DFT results

We ran r2SCAN+rVV10 on Nb(110) deposited on C49-structured TiSi2(111) (remark: this method failed its lab check) and found that its ideal work of separation (W_sep) is 3.85 J m⁻², its work of adhesion (capped at twice the metal surface energy) is 3.85 J m⁻² and its angle of contact is 56 deg. When cubic NiMnSb(110)/perovskite GdScO3(001) is calculated with r2SCAN+rVV10 (remark: this method failed a lab check: work of separation), the separation work is 1.69 J m⁻². We ran r2SCAN+rVV10 on Pm-3m NiAl(110) on P4/nmm LaOF(101) (remark: this method failed a lab check: work of separation) and found that its separation work is 1.08 J m⁻². We ran r2SCAN+rVV10 on P63/mmc Tm(0001) on P63/mmc K3Bi(0001) (remark: this method failed a lab check: work of separation) and found that its separation work is 0.58 J m⁻². We ran r2SCAN+rVV10 on tetragonal Ba2TiSi2O8(110)/rhombohedral CaCN2(11-20) and found that its separation work is 1.19 J m⁻², its d_min (film–substrate) is 1.96 Å and its interfacial dipole energy is 0.60 eV. We ran r2SCAN+rVV10 on cubic HfPdSn(110)/cubic GaN(110) and found that its separation work is 2.66 J m⁻², its d_min (film–substrate) is 2.06 Å and its interfacial dipole energy is -0.20 eV. We ran r2SCAN+rVV10 on Pmn21 Cu2HgSiSe4(010) on Cmcm BaZnOS(001) and found that its separation work is 0.49 J m⁻², its d_min (film–substrate) is 2.26 Å and its interfacial dipole energy is 0.65 eV. When CsCl-type NdCd(100)/orthorhombic GeS(001) is calculated with r2SCAN+rVV10 (remark: this method failed a lab check: work of separation), the separation work is 1.00 J m⁻². When Fm-3m CoSi2(111) on Pnma GeS(100) is calculated with r2SCAN+rVV10 (remark: this method failed a lab check: work of separation), the separation work is 0.70 J m⁻². When cubic CoAl(110)/perovskite YScO3(001) is calculated with r2SCAN+rVV10 (remark: this method failed a lab check: work of separation), the separation work is 1.83 J m⁻². We ran r2SCAN+rVV10 on hexagonal BaAgP(10-12)/half-Heusler TaRuSb(110) and found that its separation work is 1.99 J m⁻², its d_min (film–substrate) is 2.56 Å and its interfacial dipole energy is -1.33 eV. When cubic TiC(100)/trigonal Ge2Sb2Te5(0001) is calculated with r2SCAN+rVV10 (remark: this method failed a lab check: work of separation), the separation work is 0.45 J m⁻². We ran r2SCAN+rVV10 on bcc Mo(100)/hexagonal WN(10-10) and found that its separation work is 3.81 J m⁻², its d_min (film–substrate) is 2.04 Å and its contact potential across the interface is -1.23 eV. When delafossite CuCrO2(01-12)/cubic GaAs(110) is calculated with r2SCAN+rVV10, the separation work is 0.63 J m⁻², the d_min (film–substrate) is 2.05 Å and the interfacial dipole energy is -0.29 eV. We ran r2SCAN+rVV10 on Pnma LaAsTe(001) on Amm2 BaTiO3(100) and found that its separation work is 1.53 J m⁻², its d_min (film–substrate) is 2.48 Å and its interfacial dipole energy is -0.03 eV. We ran r2SCAN+rVV10 on hexagonal LiO(0001)/wolframite InNbO4(010) and found that its separation work is 0.97 J m⁻², its d_min (film–substrate) is 1.85 Å and its interfacial dipole energy is -1.64 eV. When P63/mmc Er(0001) on I4/mmm Ba2ZrO4(001) is calculated with r2SCAN+rVV10 (remark: this method failed a lab check: work of separation), the separation work is 1.49 J m⁻². When monoclinic TaSb2(001)/orthorhombic W2C(111) is calculated with r2SCAN+rVV10, the separation work is 3.92 J m⁻², the d_min (film–substrate) is 2.13 Å and the contact potential across the interface is -0.64 eV. We ran r2SCAN+rVV10 on Pt(111) deposited on tetragonal zirconia-structured HfO2(001) (remark: this method failed a lab check: a work of adhesion's change between two substrates) and found that its ideal work of separation (W_sep) is 1.38 J m⁻², its work of adhesion (capped at twice the metal surface energy) is 1.38 J m⁻² and its angle of contact is 110 deg. When rhombohedral Pt3Te4(0001)/orthorhombic MgB7(001) is calculated with r2SCAN+rVV10 (remark: this method failed a lab check: work of separation), the separation work is 1.27 J m⁻². When hexagonal InGaO3(11-20)/monoclinic Al2O3(100) is calculated with r2SCAN+rVV10, the separation work is 1.19 J m⁻², the d_min (film–substrate) is 1.85 Å and the interfacial dipole energy is -0.98 eV. We ran r2SCAN+rVV10 on CsCl-type NdCd(110)/orthorhombic CuTe(001) and found that its separation work is 1.52 J m⁻², its d_min (film–substrate) is 2.85 Å and its contact potential across the interface is -1.18 eV. We ran r2SCAN+rVV10 on hexagonal TiSe(10-10)/orthorhombic NiSi(001) and found that its separation work is 1.73 J m⁻², its d_min (film–substrate) is 2.39 Å and its contact potential across the interface is -0.63 eV. When R-3m Bi(01-12) on P21/m TiS3(001) is calculated with r2SCAN+rVV10 (remark: this method failed a lab check: work of separation), the separation work is 0.40 J m⁻². We ran r2SCAN+rVV10 on tetragonal SrGa4(101)/hexagonal LaCu2(10-10) and found that its separation work is 2.68 J m⁻², its d_min (film–substrate) is 2.43 Å and its contact potential across the interface is 0.27 eV. When I4/m Zr5Te4(110) on Fm-3m KH(100) is calculated with r2SCAN+rVV10 (remark: this method failed a lab check: work of separation), the separation work is 0.67 J m⁻². We ran r2SCAN+rVV10 on Fm-3m Rh(111) on Fm-3m Li2O(111) (remark: this method failed a lab check: work of separation) and found that its separation work is 0.77 J m⁻². When chalcopyrite AgGaTe2(110)/cubic CdSe(110) is calculated with r2SCAN+rVV10, the separation work is 0.80 J m⁻², the closest approach of atoms across the junction is 2.45 Å and the dipole at the interface is -0.13 eV. When orthorhombic SrCaSi(001)/monoclinic Y2SiO5(11-1) is calculated with r2SCAN+rVV10, the separation work is 1.24 J m⁻², the d_min (film–substrate) is 2.19 Å and the interfacial dipole energy is 0.70 eV. We ran r2SCAN+rVV10 on monoclinic Ni5Ge3(001)/cubic AlP(110) (remark: this method failed a lab check: work of separation) and found that its separation work is 2.05 J m⁻². When anti-ThCr2Si2-type Gd2BiO2(101)/cubic ScAl3(110) is calculated with r2SCAN+rVV10, the separation work is 1.41 J m⁻², the d_min (film–substrate) is 1.87 Å and the contact potential across the interface is 0.46 eV. We ran r2SCAN+rVV10 on Au(001) on LaAlO3(10−14) (rhombohedral perovskite structure) (remark: this method failed a lab check: a work of adhesion's change between two substrates) and found that its ideal work of separation (W_sep) is 0.94 J m⁻², its work of adhesion (capped at twice the metal surface energy) is 0.94 J m⁻² and its angle of contact is 109 deg.